Computed values

Formula  Symmetry  Case  Theory  Result
AgPd$_{4}$Ca$_{5}$  P4/mmm  (101) slab, 3.4 Å film  DFT-r2SCAN  E$_{vac}$ − E$_{F}$ 3.1 eV
CoAl5  P-3m1  -  DFT-PBEsol  compression modulus 101 GPa
VNbO$_{5}$  P2$_{1}$/m  (010) slab, 7.4 Å film  MACE-MPA-0 (machine-learned potential)  E$_{surf}$ 0.5 J m⁻²
Ga2Al2AsSb3  Cm  (010) surface, 10.7 Å film  rMS-RPBEl  ionization potential (IP) 4.7 eV
Ba2LaAg5S6  C2/m  -  DFT-r2SCAN  calculated widest gap in the density of states around E$_{F}$ 1.681 eV; calculated HOMO-LUMO energy gap ΔE$_{HL}$ 1.681 eV
CuC$_{4}$NH$_{3}$I  P$\bar{1}$  two-dimensional (2D) nanosheet, 1 layer  HSE06+D3  cleavage energy 0.2 J m⁻²
ZnCd$_{4}$Se$_{5}$  R3m  (11$\bar{2}$0) slab, 4.2 Å film  optPBE-vdW  calculated E$_{g}$ (direct) 1.864 eV
NbTaCs$_{6}$Po$_{8}$  P$\bar{4}$3m  -  DFT-PBEsol  E$_{form}$ -0.5 eV/atom